Q: What does PBE+D3(BJ) give for KCl(001) surface (film thickness 15.6 Å)?
A: The calculated energy gap is 5.1 eV.
In experiments on bulk KCl (NaCl structure, Fm-3m), the band gap is 8.5 eV (approximate value).

Task: estimate the HSE06@PBE result for Mg2AsI(11-20) surface [R3m] (film thickness 11.2 Å).
Answer: calculated energy gap 1.9 eV

Task: estimate the DFT-HSE06 result for LiBa3N [P6_3/mmc].
Answer: calculated energy gap 0.0 eV

Q: What does DFT-HSE06 give for Pb5Se3Te2(100) surface [C2/m] (film thickness 12.9 Å)?
A: The calculated energy gap is 1.1 eV.